{"compound": "tetragonal (P42/nmc) HfO2 with Sc on 6.25% of the cation sites and compensating vacancies on 1.56% of the O sites", "system": "stress-free, one quasi-random Hf30Sc2O63 cell", "method": "LDA", "remark": "the same calculation in r2SCAN+rVV10 missed its lab check; functionals disagree widely", "mean static relative permittivity at constant strain": 48.2, "smallest principal component of the clamped static dielectric tensor": 19.5, "intermediate principal value of the clamped static dielectric tensor": 60.5, "greatest principal value of the static relative permittivity tensor at zero strain change": 64.5}
{"compound": "coherent, periodic multilayer of rock-salt-type MgO and BeO with layers parallel to (111)", "system": "5 and 1 cation planes in turn, stress-free, space group C2/m, pseudocubic axes a ≤ b ≤ c, single domain at 0 K and fixed strain", "method": "PBEsol", "remark": "not checked against measurements; r2SCAN+rVV10 misses the rise in permittivity seen in real (Be,Mg)O films", "mean zero-frequency dielectric permittivity ε(0)": 10.2, "static dielectric constant along the stacking direction": 9.28, "a-axis static dielectric constant": 9.48, "static permittivity in the b direction": 9.62, "c-axis static dielectric constant": 11.4}
{"compound": "m-HfO₂ (space group P21/c) with substitutional Gd at 6.25% of cation sites and F at 3.12% of anion sites", "system": "stress-free, one quasi-random Hf30Gd2O62F2 cell", "method": "PBEsol", "mean static relative permittivity at constant strain": 18.0, "smallest principal component of the clamped static dielectric tensor": 15.2, "intermediate principal value of the clamped static dielectric tensor": 18.6, "greatest principal value of the static relative permittivity tensor at zero strain change": 20.4}
{"compound": "monoclinic HfO₂ (P21/c)", "system": "clamped to the polar phase's (011) plane at +2% biaxial strain, in its own lowest orientation", "method": "LDA", "remark": "not checked against measurements", "mean static relative permittivity at constant strain": 19.1, "static permittivity normal to the film (at fixed strain, with its long axis at about 45° to the film's normal, its twofold axis in the film's plane and the normal within its obtuse angle)": 20.4, "⟨ε_∞⟩": 5.21, "smallest principal component of the clamped static dielectric tensor": 16.8, "intermediate principal value of the clamped static dielectric tensor": 19.7, "greatest principal value of the static relative permittivity tensor at zero strain change": 20.8}
{"compound": "ZrO₂ with the monoclinic P21/c structure and dual cation substitution by Zn (3.12%) and W (3.12%)", "system": "stress-free, one quasi-random Zr30ZnWO64 cell", "method": "PBEsol", "mean static relative permittivity at constant strain": 21.5, "smallest principal component of the clamped static dielectric tensor": 17.7, "intermediate principal value of the clamped static dielectric tensor": 22.5, "greatest principal value of the static relative permittivity tensor at zero strain change": 24.4}
{"compound": "polar orthorhombic (Pca21) ZrO2 with Ba on 3.12% of the cation sites and compensating vacancies on 1.56% of the O sites", "system": "(111) film at +1% biaxial strain, one quasi-random Zr31BaO63 cell", "method": "LDA", "remark": "not checked against measurements", "mean static relative permittivity at constant strain": 25.8, "film k value (static, out-of-plane, fixed strain)": 25.2, "⟨ε_∞⟩": 5.46, "static dielectric tensor component ε_11 at fixed strain, with 1 along the long axis a": 22.3, "constant-strain static dielectric constant, b-axis component": 27.3, "κ along the polar axis c (static, fixed strain)": 27.6}
{"compound": "polar Pca2₁ phase of HfO₂ with 3.12 cat.% Gd and 3.12 cat.% Nb", "system": "stress-free, one quasi-random Hf30GdNbO64 cell", "method": "PBEsol", "mean static relative permittivity at constant strain": 23.0, "static dielectric tensor component ε_11 at fixed strain, with 1 along the long axis a": 20.6, "constant-strain static dielectric constant, b-axis component": 25.5, "κ along the polar axis c (static, fixed strain)": 23.0}
{"compound": "polar orthorhombic (Pca21) ZrO2 with Mo on 6.25% of the cation sites and compensating vacancies on 3.12% of the cation sites", "system": "stress-free, one quasi-random Zr29Mo2O64 cell", "method": "r2SCAN", "mean static relative permittivity at constant strain": 28.5, "static dielectric tensor component ε_11 at fixed strain, with 1 along the long axis a": 23.7, "constant-strain static dielectric constant, b-axis component": 29.2, "κ along the polar axis c (static, fixed strain)": 32.7}
{"compound": "cerium-doped ZrO₂ in the polar Pca2_1 phase, Ce on 12.5% of cation sites", "system": "(001) film at -2% biaxial strain, one quasi-random Zr28Ce4O64 cell", "method": "r2SCAN", "remark": "not checked against measurements", "mean static relative permittivity at constant strain": 27.0, "film k value (static, out-of-plane, fixed strain)": 31.4, "⟨ε_∞⟩": 5.29, "static dielectric tensor component ε_11 at fixed strain, with 1 along the long axis a": 22.5, "constant-strain static dielectric constant, b-axis component": 27.0, "κ along the polar axis c (static, fixed strain)": 31.4}
{"compound": "Ruddlesden–Popper (RP) compound Sr₄Ti₃O₁₀", "system": "(001) film at +3% biaxial strain, space group Aea2, the ideal Ruddlesden-Popper cell's axes a ≤ b, single domain at 0 K and fixed strain", "method": "r2SCAN+rVV10 with PBEsol's Born charges and ε∞", "remark": "this method missed its lab check; the Ruddlesden-Popper cell can't hold tilts that may lower it; the cell is polar, so this may be a frozen ferroelectric's response", "mean zero-frequency dielectric permittivity ε(0)": 44.1, "static ε_r perpendicular to the film surface": 26.0, "a-axis static dielectric constant": 53.2, "static permittivity in the b direction": 53.2, "c-axis static dielectric constant": 26.0}
{"compound": "SrTiO₃ crystallized in a perovskite lattice", "system": "(110) film clamped to the lattice of SrVO3, space group Imm2, pseudocubic axes a ≤ b, single domain at 0 K and fixed strain", "method": "PBEsol", "remark": "the same calculation in r2SCAN+rVV10 missed its lab check; functionals disagree over twofold along one direction; functionals disagree on whether it's polar; the cell is polar, so this may be a frozen ferroelectric's response; omits the quantum motion that keeps real SrTiO3 non-polar", "mean zero-frequency dielectric permittivity ε(0)": 316, "static ε_r perpendicular to the film surface": 336, "a-axis static dielectric constant": 408, "static permittivity in the b direction": 412, "c-axis static dielectric constant": 129}
{"compound": "Sr-doped monoclinic Hf₀.₅Zr₀.₅O₂ (P21/c) with Sr on 6.25% of cation sites and charge-compensating vacancies on 3.12% of O sites", "system": "stress-free, one quasi-random Hf15Zr15Sr2O62 cell", "method": "HSE06", "mean static relative permittivity at constant strain": 18.4, "smallest principal component of the clamped static dielectric tensor": 15.9, "intermediate principal value of the clamped static dielectric tensor": 19.4, "greatest principal value of the static relative permittivity tensor at zero strain change": 20.0}
{"compound": "tetragonal (P42/nmc) Hf0.5Zr0.5O2 with Ti on 6.25% of the cation sites", "system": "clamped to the polar phase's (001) plane at -3% biaxial strain, in its own lowest orientation, one quasi-random Hf15Zr15Ti2O64 cell", "method": "LDA", "remark": "the same calculation in r2SCAN+rVV10 missed its lab check", "mean static relative permittivity at constant strain": 39.3, "static ε_zz at fixed strain (z along both the film normal and the fourfold axis)": 19.2, "smallest principal component of the clamped static dielectric tensor": 19.2, "intermediate principal value of the clamped static dielectric tensor": 44.8, "greatest principal value of the static relative permittivity tensor at zero strain change": 53.9}
{"compound": "Be-doped polar orthorhombic Hf₀.₅Zr₀.₅O₂ (Pca2₁) with Be on 3.12% of cation sites and charge-compensating vacancies on 1.56% of O sites", "system": "(111) film at +2% biaxial strain, one quasi-random Zr16Hf15BeO63 cell", "method": "PBEsol", "remark": "not checked against measurements", "mean static relative permittivity at constant strain": 27.5, "film k value (static, out-of-plane, fixed strain)": 28.2, "⟨ε_∞⟩": 5.21, "static dielectric tensor component ε_11 at fixed strain, with 1 along the long axis a": 22.4, "constant-strain static dielectric constant, b-axis component": 30.4, "κ along the polar axis c (static, fixed strain)": 29.8}
{"compound": "tetragonal (P42/nmc) Hf0.5Zr0.5O2 with N on 1.56% of the anion sites and F on 1.56% of the anion sites", "system": "stress-free, one quasi-random Hf16Zr16O62NF cell", "method": "r2SCAN", "remark": "the same calculation in r2SCAN+rVV10 missed its lab check; the tetragonal cell is distorted, and is tetragonal only on average; functionals disagree widely", "mean static relative permittivity at constant strain": 36.8, "smallest principal component of the clamped static dielectric tensor": 19.0, "intermediate principal value of the clamped static dielectric tensor": 38.3, "greatest principal value of the static relative permittivity tensor at zero strain change": 53.0}
{"compound": "cerium-doped Hf₀.₅Zr₀.₅O₂ in the polar Pca2_1 phase, Ce on 18.8% of cation sites", "system": "stress-free, one quasi-random Hf13Zr13Ce6O64 cell", "method": "PBEsol", "mean static relative permittivity at constant strain": 29.1, "static dielectric tensor component ε_11 at fixed strain, with 1 along the long axis a": 24.5, "constant-strain static dielectric constant, b-axis component": 29.9, "κ along the polar axis c (static, fixed strain)": 33.0}